DFT (LDA) predicts that a neutral Si vacancy (next to 1 Co and 3 Ni) in Co2NiSi6 (P-3m1) (36-atom cell, from the pure elements) has a defect formation energy of 2.35 eV.
PET-OMAD-S (machine-learned potential) gives a neutral Si vacancy in Ge5Si (Cm) (under +1% of biaxial strain in the (001) plane, 30-atom cell, Si-rich) a defect formation energy of 2.22 eV.
WC predicts that a neutral K vacancy in K2Sn2O3 (I213) (28-atom cell, from the pure elements) (remark: doubtful: it includes the strain energy of another functional's geometry) has a defect formation energy of 3.05 eV.
SevenNet-0 (machine-learned potential) predicts that a neutral Li vacancy (next to 8 Li) in β-Li3Sb (supercell of 32 atoms, under lithium-rich conditions) has a defect formation energy of 0.59 eV.
DFT-PBEsol gives a neutral Mg vacancy in MgLuIn3Ga3 (P-4m2, No. 115) (32-atom host supercell, chemical potentials taken from the elemental phases) (remark: doubtful) a defect formation energy of 0.51 eV.
DFT-PBEsol predicts that a neutral W vacancy in WGeSi (I4mm, No. 107) (27-atom host supercell, chemical potentials taken from the elemental phases) has a defect formation energy of 2.38 eV.
PBE+D3(BJ) gives a neutral Se vacancy (next to 3 Mo) in ordered Mo0.5W0.5Se2 (P-6m2, No. 187) (24-atom host supercell, chemical potentials taken from the elemental phases) a defect formation energy of 3.18 eV.
DFT-PBEsol predicts that a neutral Sb vacancy in La4Sb3 (I-43d, No. 220) (supercell of 28 atoms, under lanthanum-rich conditions) has a defect formation energy of 1.08 eV.
DFT-r2SCAN predicts that neutral F at an interstitial site in rock salt ScN (supercell of 32 atoms, under scandium-rich conditions) has a defect formation energy of 1.06 eV.
PET-OMat-S (machine-learned potential) gives a neutral N vacancy (next to 6 Zr) in HfZr2CN2 (P3m1, No. 156) (24-atom host supercell, chemical potentials taken from the elemental phases) a defect formation energy of 3.38 eV.
DFT (LDA) predicts that a neutral Ge-on-Si antisite in Ge3Si3N8 (P-6) (28-atom cell, from the pure elements) (remark: doubtful: it includes the strain energy of another functional's geometry) has a defect formation energy of 2.50 eV.
PET-OMat-S+D3(BJ) (machine-learned potential) gives a neutral In vacancy in InGaAl2N4 (P-42m) (64-atom cell, from the pure elements) a defect formation energy of 6.02 eV.